Calculations on orthorhombic Au3Co3Fe2 (Pmmm, no. 47) (at 16 GPa) with PW91 yield a net magnetic moment of 1.4 μB per atom. With PBEsol+U, we obtain for tetragonal FeNd2O4 (I4/mmm, no. 139) a net magnetic moment of 1.3 μB per atom.